Computed values

Q: What does PBEsol give for the band of the bend of CH bonded to two C and Ru (mixed with the wag of CH2 bonded to two C; the 3rd highest in wavenumber of 7 such; one mode per cell) at the reacting site after the step Ru(chd)(CO)3 → Ru(chd)(CO)2* + CO (chd = 1,3-cyclohexadiene) on hydroxylated α-Al2O3(0001), with 15.3 bridging OH per nm² (1.4 nm² cell) (remark: not checked against measurements; the product may have lower forms)?
A: The infrared intensity per cell for polarization perpendicular to the surface is 0.9 km/mol.

Q: What does PBEsol give for the band of the bend of OH bonded to Si (mixed with the motion of the slab's own bonds; Si-O stretch of OH bonded to Si; the lower in wavenumber of 2 such; 2 modes per cell) at the reacting site before the step O-HfCl3* + N2H4 → O-HfCl2(NHNH2)* + HCl (earlier: HfCl4 binds at O-H and loses Cl as HCl) on hydroxylated α-cristobalite SiO$_2$(101) (single silanols, 4.9 OH/nm²) (1.6 nm² per periodic cell) (remark: not checked against measurements; less sure, as it couples to atoms that were held)?
A: The infrared intensity per cell for polarization perpendicular to the surface is 110 km/mol.

Task: estimate the PBEsol result for the band of the C-C stretch of CH3 bonded to C (mixed with the rock of CH3 bonded to C; the higher in wavenumber of 2 such; one mode per cell) at the reacting site after the step N-H* + Hf(NEtMe)4 → N-Hf(NEtMe)3* + HNEtMe on 2×1-reconstructed (100) face of silicon with each row consisting of identically oriented NH$_2$–Si–Si–H dimers (1.2 nm² per periodic cell) (remark: not checked against measurements; the product may have lower forms; rough, from few k-points).
Answer: integrated IR absorption intensity per cell, summed over both in-plane polarisations 0.5 km/mol

Task: estimate the PBEsol result for the band of the antisymmetric N-C stretch of CH3 bonded to N (the highest in wavenumber of 3 such; one mode per cell) at the reacting site after the step Ti(NMe2)4 → Ti(NMe2)3* + NMe2* on clean Ru(0001) (1.0 nm² per periodic cell) (remark: not checked against measurements; the product may have lower forms).
Answer: infrared intensity per cell for polarization perpendicular to the surface 3.9 km/mol

Q: What does rev-vdW-DF2 give for the band of the twist of NH2 bonded to Hf and Si (mixed with the wag of NH2 bonded to Hf and Si; the higher in wavenumber of 2 such; one mode per cell) at the reacting site after the step N-HfCl2(NH2)* + NH3 → N-HfCl(NH2)2* + HCl (earlier: HfCl4 binds at N-H and loses Cl as HCl, then NH3 replaces the grafted group's Cl with NH2, releasing HCl) on β-Si3N4(0001) with 6.0 NH2 and 6.0 NH per nm² (1.5 nm² cell) (remark: not checked against measurements; the product may have lower forms)?
A: The infrared intensity per cell for polarization perpendicular to the surface is 4.4 km/mol.

Task: estimate the PBEsol result for the band of the Si-H stretch of SiH3 bonded to O (the 2nd highest in wavenumber of 3 such; one mode per cell) at the reacting site after the step O-H* + SiH3(NiPr2) → O-SiH3* + HNiPr2 on amorphous InGaZnO4 with 6.9 OH per nm² (1.2 nm² cell) (remark: not checked against measurements; one small patch, and a learned potential made the glass; the product may have lower forms).
Answer: infrared intensity per cell for polarization perpendicular to the surface 20 km/mol

Q: What does rev-vdW-DF2 give for the band of the antisymmetric C-H stretch of CH3 bonded to three Mo (the lower in wavenumber of 2 such; one mode per cell) at the reacting site after the step NMe2* → NMe* + CH3* (earlier: NMe2 is adsorbed alone) on clean Mo(110) (1.1 nm² per periodic cell) (remark: not checked against measurements; the product may have lower forms)?
A: The infrared intensity per cell for polarization perpendicular to the surface is 0.0 km/mol.